Formula  Symmetry  System  Theory  Remark  Result
SrAg2SiTe3Se  P1  -  DFT (r2SCAN)  -  average volume per atom 30 Å³/atom
RuPtNi3Al5  P4mm  -  BLYP  -  DOS near E_F (about ±0.2 eV) 0.391 states/eV per atom
Bi2In5P2Sb  C2, No. 5  +0.75% isotropic strain within the (001) plane  DFT (r2SCAN)  -  longest Sb bond length in the first coordination shell 2.856 angstrom; strain along the (001) plane normal -0.730 %
Co4CuIn3  P3m1, No. 156  -  SOGGA11  -  magnetic moment per atom 0.7 μ_B/atom
BiO2Y2  I4/mmm, No. 139  -  DFT (PBEsol)  -  average volume per atom 20 Å³/atom
HgI  I4/mmm  -  HLE17  -  effective mass of electrons 0.25 m_0
Al4As3InN2  I-4m2, No. 119  -  SevenNet-0 (machine-learned potential)  doubtful: it relaxed to a cell whose proportions differ from the given one's by over 8%  c11 114.2 GPa; c12 73.00 GPa; c13 82.11 GPa; c33 100.2 GPa; c44 -162.3 GPa
Ruddlesden–Popper O7Sr3V2  -  under 1.5 GPa  DFT (r2SCAN)  -  magnetic moment per atom 0.2 μ_B/atom
GeHf2SiV2  Cmcm, No. 63  -  MACE-MPA-0 (machine-learned potential)  -  E_form -0.6 eV/atom
ordered Hg0.75Zn0.25Te  Amm2, No. 38  -  Stillinger-Weber (force field)  -  Voigt–Reuss–Hill shear modulus 15.89 GPa; Young's modulus E in the Hill approximation 42.66 GPa; ν_VRH 0.342; v_L (polycrystal) 2.959 km/s; S-wave velocity of the polycrystalline material 1.449 km/s; θ_D^el 152.1 K
Hf2Fe6B  Fm-3m  -  DFT (PBEsol)  -  magnetic moment per atom 0.5 μ_B/atom
NbPtSnTe6  R3, No. 146  -  DFT (r2SCAN)  -  DOS near E_F (about ±0.2 eV) 0.438 states/eV per atom
CuNdNi4  Cmmm, No. 65  -0.75% isotropic strain within the (001) plane  DFT (PBEsol)  doubtful: the run may have ended in a false, metastable or unconverged electronic or spin state  magnetic moment per atom 0.4 μ_B/atom
Al5As4GaSb2  P3m1, No. 156  applied [0001]–[1-100] shear of +5.4%  MS0  doubtful: the cell may not be fully relaxed  theoretical energy gap 0.2 eV
ILiO2Sr2  R-3m, No. 166  -  HSEsol  -  theoretical energy gap 3.2 eV
AgCo7  Fm-3m, No. 225  -  DFT (r2SCAN)  -  average volume per atom 12 Å³/atom